InYOTe2 [P4/nmm, #129], on the lattice of YInOSe2 | MACE-MPA-0 (machine-learned potential) | shear modulus (Hill average): 26.90 GPa | Young's modulus (Hill average): 62.71 GPa | elastic constant C11: 55.35 GPa | elastic constant C12: 3.24 GPa | elastic constant C13: 24.94 GPa | elastic constant C33: 84.39 GPa